With ωB97X-D3(BJ), we obtain for gaseous Ti(SiMe3)Cl3 (name: trichloro(trimethylsilyl)titanium) a zero-point energy of 3.172 eV.
With r2SCAN on r2SCAN+rVV10 geometries, we obtain for a Zr atom (in a molecule with no bond to the surface; bonded to 4 N) of intact adsorbed Zr(NMe2)4 on SiO2 (amorphous, Si-CH3 coverage 4.1 nm⁻²) (adsorption density 0.69 nm⁻²) (remark: one small patch, and a learned potential made the glass) a Bader charge of Zr (ground state) of 2.33 e, a Bader charge of Zr (with the core hole, counting its charge) of 2.23 e and an adsorbate's gain of Bader electrons with the core hole (which overstates the charge transfer) of 0.05.
With scalar-relativistic r2SCAN, we obtain for the Kr + Rb system (two neutral atoms in free space) (lowest electronic state found, unrestricted calculation) a net number of unpaired spins (2.2 Å apart) of 1, a net number of unpaired spins (2.4 Å apart) of 1, a net number of unpaired spins (2.6 Å apart) of 1, a net number of unpaired spins (2.8 Å apart) of 1, a net number of unpaired spins (3 Å apart) of 1 and a net number of unpaired spins (3.25 Å apart) of 1.
With r2SCAN-D4//ωB97X-D3(BJ), we obtain for gaseous Te(vinyl)2 (name: divinyltellurium) (remark: not checked against measurements; the ion is at best metastable) an adiabatic electron affinity of -0.12 eV and an anion vertical detachment energy of 1.21 eV.
Calculations on the gas-phase dissociative electron attachment e⁻ + GaMeCl2 → GaCl2 + CH3⁻ with r2SCAN-D4//ωB97X-D3(BJ) (remark: not checked against measurements) yield a thermochemical threshold energy at 0 K of 3.10 eV.
Calculations on an unsaturated bond on a Ge atom bonded to three other Ge atoms, close to the interface of GeO2 on Ge(001) (1.5 Å into the Ge from interface 2, total charge 0, reaction: Ge• + HF → Ge-F + H) with LC-ωPBE (remark: one path at one site in one model; the released atom ends up bonded, not free; more than one step, with one saddle converged; not checked against measurements) yield a reverse barrier of 0.71 eV.
With r2SCAN+rVV10, we obtain for monoclinic P21/c Hf0.5Zr0.5O2 with 6.25% Sc substitution on the cation sublattice and, on the O sublattice, 1.56% charge-compensating plus 3.12% uncompensated vacancies (stress-free, Hf15Zr15Sc2O61 SQS supercell, one configuration) a density of 7.690 g/cm³ and an effective polar phonon frequency of 353 cm-1.
Calculations on the band of the scissor of SiH2 bonded to Ge and Si (one mode per cell) at the reacting site before the step SiH2* → SiH* + H* (bridging neighbouring atoms of two dimers in one row (Si and Ge)) on otherwise clean Si(001)-2×1 (2.4 nm² cell) with r2SCAN+rVV10 yield a harmonic wavenumber of 907 cm-1 and a harmonic wavenumber with D in place of H of 657 cm-1.
Calculations on the reaction WOI* → WI* + O* on W(110) with optB88-vdW//rev-vdW-DF2 (remark: the same calculation in rev-vdW-DF2 missed its lab check) yield an activation barrier from the adsorbed reactant of 0.86 eV.
With PBE0-D3(BJ)//ωB97X-D3(BJ), we obtain for gaseous Hf(NMe2)4 (name: tetrakis(dimethylamido)hafnium (TDMAH)) (remark: not checked against measurements; the ion is at best metastable) an adiabatic electron affinity of -0.66 eV and an anion vertical detachment energy of 0.46 eV.
With r2SCAN, we obtain for (100) cleavage of Ru (space group Fm-3m) (cleaved between atomic layers spaced 1.89 Å apart) (remark: r2SCAN probably overstates the clean faces' magnetism) a rigid separation energy (at a rigid opening of 1.4 Å) of 4.742 J/m², a rigid separation energy (at a rigid opening of 1.9 Å) of 5.732 J/m², a rigid separation energy (at a rigid opening of 2.6 Å) of 6.390 J/m², a rigid separation energy (at a rigid opening of 3.6 Å) of 6.687 J/m² and a rigid separation energy (rigidly separated, far apart) of 6.771 J/m².
Calculations on Mo3/Co(0001) (lowest total energy among the structures sampled, no cluster-surface reaction) with RPBE (remark: the same calculation in r2SCAN+rVV10 missed its lab check) yield a binding energy per atom against isolated adatoms (positive if bound) of 0.80 eV, an energy to detach one atom as an isolated adatom of 1.39 eV, an energy per atom relative to the bulk metal of 1.44 eV and a binding energy per atom against free atoms (positive if bound) of 4.21 eV.
Calculations on gaseous Mo(NMe2)4⁺ (doublet, cation of: tetrakis(dimethylamido)molybdenum) with ωB97X-D3(BJ) yield a Hirshfeld charge on the Mo atom of 0.83 e, a Hirshfeld charge on each dimethylamido ligand of 0.04 e, a Hirshfeld spin population on the Mo atom of 0.86 and a Hirshfeld spin population on each dimethylamido ligand of 0.03.
With LAK, we obtain for Ni3In2S2 (space group R-3m) (after r2SCAN structural relaxation) a product ρλ of resistivity and mean free path (constant mean free path, along a) of 16.0 ×10⁻¹⁶ Ω m², a product ρλ of resistivity and mean free path (constant mean free path, along c) of 37.6 ×10⁻¹⁶ Ω m² and a product ρλ of resistivity and mean free path (constant mean free path, from the conductivity's mean over directions) of 19.8 ×10⁻¹⁶ Ω m².
With PBE0-D3(BJ)//ωB97X-D3(BJ), we obtain for gaseous AlH(OSiMe3) (name: hydrido(trimethylsiloxo)aluminium) (remark: not checked against measurements) a vertical ionization energy of 7.65 eV, an adiabatic ionization energy (the cation is rearranged) of 6.45 eV, a vertical electron affinity of 0.70 eV, an adiabatic electron affinity of 1.12 eV and an anion vertical detachment energy of 1.56 eV.
With ωB97M-V//ωB97X-D3(BJ), we obtain for the electron-induced heterolytic dissociation Mo(CO)(PH3) → Mo(PH3)⁻ + CO⁺ in the gas phase (remark: not checked against measurements; a ground state's spin is unsure; the neutral has a lower form) a thermochemical threshold energy at 0 K of 15.00 eV.